| crystal | case | method | remark | quadrupole coupling C_Q of ¹⁷O [MHz] |
|---|---|---|---|---|
| low-density amorphous InGaZnO4 (5.53 g/cm³) | O atom (bonded to 1 In, 1 Ga and 2 Zn at 1.86 to 2.20 Å), melt-quench model no. 2, without defects | r²SCAN with semicore states | such values missed their lab check; a learned potential made the glass | 3.78 |